Calculated properties

the reaction cyclo[C(CH2CH3)CH(O)CHCHCHCH]* → cyclo[C(CH2CH2)CH(O)CHCHCHCH]* + H* on Ru(10-15); harmonic transition-state theory on rev-vdW-DF2 (remark: this method missed its lab check on barriers); base-10 logarithm of the forward reaction rate constant in s⁻¹ at 200 °C: 9.3; base-10 logarithm of the forward reaction rate constant in s⁻¹ at 300 °C: 9.8; base-10 logarithm of the forward reaction rate constant in s⁻¹ at 400 °C: 10.2; log10(k_rev/s⁻¹) at 300 °C, per site at unit coverages: 6.0